DFT results

| crystal | symmetry | system | method | result |
|---|---|---|---|---|
| Si3C2Ge | Imm2 | - | PBEsol | lowest optical phonon at the zone centre (negative if imaginary) 150.2 cm⁻¹ |
| Zr3HfC | Pm-3m, cubic | - | BEEF-vdW | lowest optical phonon at the zone centre (negative if imaginary) 131.3 cm⁻¹ |
| RuV5Ge2 | P-4m2, tetragonal | - | PBEsol | lowest optical phonon at the zone centre (negative if imaginary) 149.2 cm⁻¹; resistivity from phonons at 300 K (in the basal plane) 63.54 μΩ cm; resistivity from phonons at 300 K (along c) 51.62 μΩ cm; electron-phonon coupling constant λ 0.439; electrons' mean free path at 300 K 3.102 nm |
| BaO2 | Cmcm | - | PBEsol | lowest optical phonon at the zone centre (negative if imaginary) 91.90 cm⁻¹; mean lattice thermal conductivity at 300 K 4.592 W/(m K); mean lattice thermal conductivity at 300 K with a single isotope of each element 4.598 W/(m K) |
| SnPbO3 | Pnma, orthorhombic | - | SevenNet-l3i5 (machine-learned potential) | lowest optical phonon at the zone centre (negative if imaginary) 45.80 cm⁻¹ |
| PdHf3 | P4/mmm, tetragonal | - | optPBE-vdW | lowest optical phonon at the zone centre (negative if imaginary) 89.37 cm⁻¹ |
| IrKSe2 | R-3m, rhombohedral | - | r2SCAN | lowest optical phonon at the zone centre (negative if imaginary) 102.5 cm⁻¹ |
| MgZn6Te7 | R3m | - | r2SCAN | lowest optical phonon at the zone centre (negative if imaginary) 21.65 cm⁻¹; mean lattice thermal conductivity at 300 K 13.32 W/(m K); lattice thermal conductivity across the c axis at 300 K 14.34 W/(m K); lattice thermal conductivity along the c axis at 300 K 11.29 W/(m K); mean lattice thermal conductivity at 300 K with a single isotope of each element 13.82 W/(m K) |
| ordered Mg0.6Zn0.4O | C2/m, monoclinic | -0.75% biaxial strain parallel to (010) | HSE06 | lowest optical phonon at the zone centre (negative if imaginary) 142.6 cm⁻¹ |
| Cu4RuNb | F-43m, cubic | - | PBEsol | lowest optical phonon at the zone centre (negative if imaginary) 108.5 cm⁻¹; electron-phonon coupling constant λ 0.222; electrons' mean free path at 300 K 7.158 nm |
| NaBiHf2O6 | R3 | - | PBEsol | lowest optical phonon at the zone centre (negative if imaginary) 105.0 cm⁻¹ |
| BeMgSbH | P3m1, trigonal | - | HSE06 | lowest optical phonon at the zone centre (negative if imaginary) 68.35 cm⁻¹ |
| ordered GaP0.8Sb0.2 | Cm, monoclinic | - | r2SCAN | lowest optical phonon at the zone centre (negative if imaginary) 63.11 cm⁻¹ |
| TiS | P-6m2, hexagonal | - | GFN1-xTB (tight binding) | lowest optical phonon at the zone centre (negative if imaginary) 242.8 cm⁻¹ |
| Zn3S2Se | P-4m2, tetragonal | - | PBEsol | lowest optical phonon at the zone centre (negative if imaginary) 53.13 cm⁻¹; mean lattice thermal conductivity at 300 K 15.48 W/(m K); lattice thermal conductivity across the c axis at 300 K 16.45 W/(m K); lattice thermal conductivity along the c axis at 300 K 13.55 W/(m K); mean lattice thermal conductivity at 300 K with a single isotope of each element 16.22 W/(m K) |
| ZnScY2 | P4mm, tetragonal | - | PET-OMat-S (machine-learned potential) | lowest optical phonon at the zone centre (negative if imaginary) 97.72 cm⁻¹ |